DFT results

Calculations on H_{i} in rhombohedral silver tantalum oxide AgTaO3 in R-3c, #167 with DD-RSH-CAM yield a (+/−) level relative to the valence band maximum of 4.06 eV and a (+/−) level's depth below the conduction band minimum of 0.19 eV.
With r2SCAN, we obtain for the (0001) trigonal palladium germanide Pd25Ge9 surface in P-3, #147 (terminated by half a layer of Pd, with 3 Pd beneath) a γ_surf of 1.4 J m-2.
With r2SCAN, we obtain for a random solid solution of Sc0.7In1.3Ge2O7 in C2/m, #12 (remark: The cell didn't keep the structure that is given, since the atoms of one kind of site moved 0.09 Å together, so its values are those of a distorted form) an enthalpy of mixing of 0.4 meV/atom, an interaction parameter Ω of 0.011 eV per shared site, a density of 5.17 g cm⁻³ and a deviation from Vegard's law, (V − V_Vegard)/V_Vegard of -0.1 %.
With r2SCAN, we obtain for the (102) tetragonal AsLaOPd surface in P4/nmm, #129 (PdO-terminated, with As beneath) a work function of 3.7 eV.